Computed values

r2SCAN+rVV10 predicts that cubic Pr32RuBi15Sb15Te (Pm-3m, cubic) has a ΔEf of -1.28 eV atom⁻¹.
r2SCAN+rVV10 predicts that tetragonal thorium oxide telluride (P4/nmm, tetragonal) has a ΔEf of -2.93 eV atom⁻¹.
r2SCAN predicts that hexagonal BaIr2Al9 intermetallic (P6/mmm, hexagonal) has a ΔEf of -0.62 eV atom⁻¹.
r2SCAN gives trigonal hafnium copper arsenide (HfCu2As2) (P-3m1, trigonal) a ΔEf of -0.49 eV atom⁻¹.
r2SCAN gives orthorhombic Cu2NiAl intermetallic (Pmma, orthorhombic) a ΔEf of -0.29 eV atom⁻¹.
r2SCAN gives tetragonal tin monophosphide a ΔEf of -0.01 eV atom⁻¹.
r2SCAN+D4 predicts that monoclinic Ra6SbAs2 (C2/m, monoclinic) has a ΔEf of -0.90 eV atom⁻¹.
r2SCAN predicts that Sc4VC4 (C2/m) has a ΔEf of -0.53 eV atom⁻¹.
r2SCAN+rVV10 predicts that monoclinic dicalcium diphosphate (C2/c, monoclinic) has a ΔEf of -3.03 eV atom⁻¹. Measurements on Ca2P2O7 (phase not stated) find a formation enthalpy of -3336.7 kJ/mol (298 K).
r2SCANh predicts that triclinic Lu15AgTi7WO40 (P1, triclinic) has a ΔEf of -3.47 eV atom⁻¹.
r2SCAN predicts that rhombohedral Y2AgSiAs (R3m, rhombohedral) has a ΔEf of -1.03 eV atom⁻¹.
r2SCAN gives monoclinic rhodium tin bromide (RhSnBr5) (P2_1, monoclinic) a ΔEf of -0.70 eV atom⁻¹.